Calculated properties

aqueous [Ta(C5H9NO2)(OH)5] (octahedral, singlet, ligand bound by 1 carboxyl O, protonated at amine N; ligand, in any protonation state: L-prolinate) was studied in ωB97M-V/SMD//B3LYP-D4 with no outer waters, where its ligand carboxyl O–Ta Wiberg bond order equals 0.35, its smallest Wiberg bond order among the Ta–OH bonds equals 0.73 and its greatest Wiberg bond index from Ta to a hydroxido ligand equals 0.88.